Computed values

[PBEsol on HSE06 geometries] bixbyite indium sesquioxide, Mg(In) center, charge 0, spin 1/2, on the In site with 6 O at a mean 2.19 Å, about C2 symmetry, nucleus: In with 6 O at 2.12 to 2.23 Å, 2.23 Å from the atom with the most spin, mean of 2 alike (remark: a lower, rearranged state exists; the isotropic part lacks core polarization): isotropic ¹¹⁵In hyperfine coupling a = -55.2 MHz, axial ¹¹⁵In hyperfine coupling b (A∥ = a + 2b) = -1.40 MHz
[PBEsol on HSE06 geometries] IGZO in P2/m, V(Zn)–Hᵢ, Ga and Zn ordered in rows, charge 0, spin 1/2, about C1 symmetry, nucleus: In with 6 O at 2.14 to 2.24 Å, 3.08 Å from the atom with the most spin (remark: this charge is never the stable one; the isotropic part lacks core polarization): isotropic ¹¹⁵In hyperfine coupling a = -18.8 MHz, axial ¹¹⁵In hyperfine coupling b (A∥ = a + 2b) = -0.38 MHz